DFT results

formula  symmetry  method  result
Cl<sub>6</sub>CsLiMn  P312  r2SCAN+U+rVV10  electron effective mass in the ab plane 8.0 m₀; effective electron mass in the c direction 11 m₀
Mg<sub>5</sub>Pt  P-62m  r2SCAN meta-GGA  450 nm reflectance 71 %; 550 nm reflectance 73 %; 633 nm reflectance 67 %; 650 nm reflectance 67 %
Ca<sub>5</sub>Mg<sub>6</sub>Y  Immm  r2SCAN meta-GGA  450 nm reflectance 52 %; 550 nm reflectance 54 %; 633 nm reflectance 58 %; 650 nm reflectance 58 %
N<sub>2</sub>RuZr<sub>4</sub>  Cmcm  r2SCAN meta-GGA  Zr 4d orbital occupancy per atom 2.7; centroid of the occupied Zr 4d PDOS (E<sub>F</sub> = 0) -2.60 eV; Ru 4d orbital occupancy per atom 7.3; centroid of the occupied Ru 4d PDOS (E<sub>F</sub> = 0) -2.52 eV; N 2p orbital occupancy per atom 4.1; centroid of the occupied N 2p PDOS (E<sub>F</sub> = 0) -4.74 eV
Dy5Mo2O12  C2  r2SCAN+U shifted to the HSE06 gap  real part of the refractive index for E ∥ c at 589 nm 2.14; refractive index (589 nm, nearly ⊥ bc plane) 2.35; index of refraction at 589 nm for light polarized almost perpendicular to the ac-plane 2.86
Péligot's salt  P2<sub>1</sub>/c  r2SCAN meta-GGA  ⟨V<sub>Bader</sub>⟩(K) 19.9 Å³; ⟨V<sub>Bader</sub>⟩(Cr) 7.7 Å³; ⟨V<sub>Bader</sub>⟩(Cl) 33.5 Å³; ⟨V<sub>Bader</sub>⟩(O) 17.6 Å³
Co<sub>3</sub>Ni  Pm-3m  r2SCAN meta-GGA  volume-normalised absorption cross-section of a small spherical particle in water over 400–700 nm 13 μm²/μm³; volume-normalised absorption cross-section of a small spherical particle in water over 700–1350 nm 3.6 μm²/μm³
Ag<sub>8</sub>AlGa<sub>2</sub>  C2/m  r2SCAN meta-GGA  real part ε<sub>1</sub> of the complex permittivity for 633 nm light -17; imaginary permittivity ε″ at 633 nm 13
FeO<sub>24</sub>P<sub>6</sub>W<sub>3</sub>  P1  HSE06 hybrid DFT  largest magnitude of the magnetisation integrated over one Fe-centred atomic sphere 4.13 μ_B; largest magnitude of the magnetisation integrated over one W-centred atomic sphere 0.43 μ_B
O<sub>6</sub>SbSnTl  P4<sub>2</sub>nm  r2SCAN + SOC  valence-band spin splitting 0.00 meV; conduction band spin-splitting energy 0.00 meV
Pt<sub>2</sub>RhZn  Cmmm  r2SCAN meta-GGA  shear elastic modulus 101 GPa; E-modulus 267 GPa; Poisson's ratio σ 0.31; D<sub>calc</sub> 16.1 g cm⁻³; incompressibility K 240 GPa; universal anisotropy index (5G_V/G<sub>R</sub> + K<sub>V</sub>/K<sub>R</sub> − 6) 0.52
C<sub>2</sub>CuZr<sub>4</sub>  Cmcm  r2SCAN meta-GGA  ΔH<sub>f</sub> -0.65 eV/atom
Pd<sub>7</sub>Sb<sub>2</sub>Te<sub>2</sub>Zn  I4/mmm  r2SCAN meta-GGA  ħω_p (intraband, unscreened) 4.84 eV; smallest principal Drude plasma energy ħω_p 2.61 eV; lowest bulk plasmon energy 14.36 eV; quasi-static Q<sub>LSPR</sub> (−ε<sub>1</sub>/ε<sub>2</sub>) at 633 nm 0.76; absorptance averaged over the solar spectrum in the opaque limit 31 %; visible light transmittance of a 10 nm film 29 %
Cs2CeF6  P-3m1  r2SCAN shifted to the HSE06 gap  direct absorption onset at α = 1 μm⁻¹ 5.76 eV; calculated absorption edge offset above E<sub>g</sub> 0.30 eV; direct absorption onset at α = 10 μm⁻¹ 6.01 eV; 589 nm absorption coefficient due to k-conserving transitions 0.00 per μm; η<sub>max</sub> of an ideal 0.5 μm thick solar cell (direct transitions only) 0.0 %
C<sub>14</sub>H<sub>12</sub>ClIN<sub>2</sub>O<sub>3</sub>  P-1  r2SCAN + SOC  valence-band spin splitting 0.00 meV; valence-band spin-splitting coefficient α 0.00 eV Å; conduction band spin-splitting energy 0.00 meV; linear spin-splitting coefficient of the conduction band 0.00 eV Å
Li<sub>5</sub>PaSe<sub>5</sub>  C2/m  r2SCAN meta-GGA  electron effective mass m* 11.00 m₀